First-principles data

[SevenNet-0 (machine-learned potential)] rhombohedral Cd4ZnS4Se (No. 160): bulk modulus = 53 GPa
[PET-OMat-S (machine-learned potential)] hexagonal close-packed rubidium: bulk modulus = 3 GPa; vs lab value: Rb (Im-3m): bulk modulus = 2.66 GPa (298 K, isothermal)
[PET-OMat-S (machine-learned potential)] tetragonal Ni2CdZnSe4 (No. 121): bulk modulus = 61 GPa
[PBEsol] tetragonal Nb8Au (No. 139): bulk modulus = 190 GPa